Calculated properties

We ran rev-vdW-DF2//r2SCAN+rVV10 on the reaction O-H* + O-Ti(OiPr)3* → (O)2Ti(OiPr)2* + iPrOH (later ligand exchange; following O-H* + Ti(OiPr)4 → O-Ti(OiPr)3* + iPrOH; the grafted Ti is bonded to two O and one OH of the surface) on amorphous Ta2O5 surface with an OH density of 4.7 nm⁻² (in-plane supercell area 1.27 nm²) (remark: r2SCAN+rVV10 missed its lab check on barriers; one patch of a glass that a learned potential made; the path ends above the lowest product, and the step's own rise may be far lower) and found that its effective energy barrier including the desorption step (largest climb from any state to any later state) is 1.70 eV. We ran optB88-vdW on rev-vdW-DF2 geometries on an ordered monolayer of the thiol C4H10S (R-SH → RS* + ½ H2, R = butyl) on bare Al(111) (3.63 molecules per nm², 1 per cell) (remark: not checked against measurements; noisy by about 0.05 eV) and found that its surface work function prior to functionalisation is 4.23 eV. We ran TASK on O-site N near the a-Al2O3/a-InGaZnO4 interface (layer: amorphous InGaZnO4, distance from interface 2: 1.8 Å, bonded atoms: 2 In + 2 Zn) (remark: one site in one model; a metastable level in HSE06; the glass itself may hold the carrier; includes a wider rearrangement of the stack; not converged with the cell's size; an unsure charge correction; the same calculation in HSE06 missed its lab check) and found that its thermodynamic transition level ε(+4/+3) relative to the valence band maximum of amorphous InGaZnO4 is 1.88 eV and its thermodynamic transition level ε(+3/+2) relative to the valence band maximum of amorphous InGaZnO4 is 1.69 eV. When N(O)–V(Mg) in rock salt magnesium oxide (q = +1, S = 1, approx. Cs point group) is calculated with DD-PBE0 on HSE06 geometries (remark: such values missed their lab check; not corrected for spin contamination), the spin-spin contribution to the zero-field splitting D is 43188 MHz and the spin-spin ZFS parameter abs(ESS) is 179 MHz. When a near-interface V_Ge at SiO2/relaxed Si0.25Ge0.75(001) (distance into Si0.25Ge0.75 from interface 2: 3.3 Å, first coordination shell of 3 Ge and 1 Si) is calculated with HSE06 (remark: one site in one model; the defect moves or rebonds away from this site; a nearby site is lower; a lower state of another sort isn't counted; its rebonding leaves an atom further out short of a bond; not converged with the cell's size; this method missed its lab check; includes rebonding), the mass-weighted structural difference between the equilibrium geometries in charge states -2 and -4 is 22.2 amu^½ Å. When the band of the O-H stretch of hydrogen-bonded OH bonded to three Al (the highest in wavenumber of 3 such; one mode per cell) at the reacting site after the step O-H* + SiMe3(NMe2) → O-SiMe3* + HNMe2 on hydroxylated α-Al2O3(1-102), with 4.1 terminal OH and 4.1 bridging OH per nm² (1.2 nm² cell) is calculated with rev-vdW-DF2 (remark: the product may have lower forms), the mean bond length ⟨r⟩ of the stretching bonds is 1.025 Å. We ran r2SCAN + one-dimensional multiphonon theory with HSE06 coupling on the O(i) defect in wurtzite aluminum nitride (total magnetic moment 1 μB for q = -1 and 0 μB for q = -2, metastable configuration at q = -2) (remark: one charge is never the lowest (negative U); one vibration describes it poorly; depends on where the coupling is taken; such values missed their lab check badly, and real capture can be far faster) and found that its direct non-radiative multiphonon capture cross-section for electrons at room temperature, defect initially in charge state -1 is 7.6e-18 cm². When CpZrCl3(ads) + AlCl2(ads) → CpZrCl2(ads) + AlCl3(ads) on Al-terminated D0_23 ZrAl3(110) is calculated with harmonic transition-state theory on optB88-vdW//rev-vdW-DF2 (remark: the same calculation in rev-vdW-DF2 missed its lab check on barriers; no saddle was found on the path), the log10(kf/s⁻¹) at 200 °C, per site at unit coverages is 12.0, the log10(kf/s⁻¹) at 300 °C, per site at unit coverages is 12.2, the log10(kf/s⁻¹) at 400 °C, per site at unit coverages is 12.3 and the log10(k_rev/s⁻¹) at 300 °C, per site at unit coverages is 8.2. When gaseous TaCl4(OtBu) (name: (tert-butoxo)tetrachlorotantalum) is calculated with G0W0@ωB97X-D3(BJ)//ωB97X-D3(BJ) (remark: not checked against measurements), the binding energy of occupied level 19, counted from the highest, with levels of like energy grouped is 19.8 eV, the binding energy of occupied level 20, counted from the highest, with levels of like energy grouped is 23.3 eV, the binding energy of occupied level 21, counted from the highest, with levels of like energy grouped is 24.3 eV, the binding energy of occupied level 22, counted from the highest, with levels of like energy grouped is 25.4 eV, the binding energy of occupied level 23, counted from the highest, with levels of like energy grouped is 25.6 eV and the binding energy of occupied level 24, counted from the highest, with levels of like energy grouped is 31.6 eV. We ran r2SCAN on tetragonal P42/nmc Hf0.5Zr0.5O2 with Y and Mo substituting 12.5% and 6.25% of the cations, respectively (zero stress, one Hf13Zr13Y4Mo2O64 special quasirandom structure (SQS)) (remark: not checked against measurements; the tetragonal cell is distorted, and is tetragonal only on average) and found that its average high-frequency dielectric constant ε∞ is 4.91. We ran r2SCAN+rVV10 on the band of the Si-C stretch of CH2 bonded to C and Si (one mode per cell) at the reacting site after the step O-H* + Si(nPr)Cl3 → O-Si(nPr)Cl2* + HCl on (-111) facet of monoclinic HfO2 hydroxylated to 2.3 terminal and 2.3 bridging OH sites per nm² (1.3 nm² per periodic cell) (remark: the product may have lower forms) and found that its mean bond length ⟨r⟩ of the stretching bonds is 1.890 Å, its Cartesian force constant of the bonded pair projected onto the bond axis is 12.1 eV/Å² and its portion of the band attributable to the stated motion is 53 %. We ran r2SCAN+rVV10 on a shorted capacitor of polar (Pca21) HfO2 (001) between Rh(110) electrodes (8 cation planes thick, fcc Rh strained to fit the film, abrupt single-domain model, polarization counted from cubic fluorite, polarized from bottom to top, with one O moved from the film's outermost layer into the electrode at the bottom interface, one per 79 Å², neutral cell, planes counted from the interface that the polarization points away from) (remark: not checked against measurements) and found that its defect-induced band shift in cation layer 1 with respect to the Fermi level is -0.15 eV, its defect-induced band shift in cation layer 2 with respect to the Fermi level is -0.17 eV, its defect-induced band shift in cation layer 3 with respect to the Fermi level is -0.15 eV, its defect-induced band shift in cation layer 4 with respect to the Fermi level is -0.12 eV, its defect-induced band shift in cation layer 5 with respect to the Fermi level is -0.09 eV and its defect-induced band shift in cation layer 6 with respect to the Fermi level is -0.06 eV.